With r2SCAN, we obtain for cubic CsKSe (space group F-43m, #216) a frequency of the lowest Γ-point optical mode (negative values denote imaginary frequencies) of 83.14 cm-1, an average lattice thermal conductivity at 300 K of 0.687 W/(m K) and a mean κ_lat of the monoisotopic crystal at T = 300 K of 0.687 W/(m K).
With MACE-MPA-0 (machine-learned potential), we obtain for hexagonal TiCd2 (space group P6/mmm, #191) a frequency of the lowest Γ-point optical mode (negative values denote imaginary frequencies) of 38.69 cm-1.
Calculations on rhombohedral InAu2Sb (space group R-3m, #166) with PBEsol yield a frequency of the lowest Γ-point optical mode (negative values denote imaginary frequencies) of 78.98 cm-1.
Calculations on cubic Ni3PdCd8 (space group Pm-3m, #221) (on the lattice of Ni3PdIn8) with r2SCAN yield a frequency of the lowest Γ-point optical mode (negative values denote imaginary frequencies) of 68.97 cm-1.